Computed values

DFT-r2SCAN run on ZnAlPSe (#31) finished: shear modulus = 40 GPa, Young's modulus = 101 GPa
DFT-r2SCAN run on CdZr4N3 (#194) finished: magnetic moment = 0.00 μB/atom